First-principles data

I6KNaSn2 (R3) by r2SCAN+rVV10 -> mean atoms-in-molecules (AIM) basin volume for K 22.6 Å³, mean atoms-in-molecules (AIM) basin volume for Na 10.6 Å³, mean atoms-in-molecules (AIM) basin volume for Sn 25.4 Å³, mean atoms-in-molecules (AIM) basin volume for I 54.0 Å³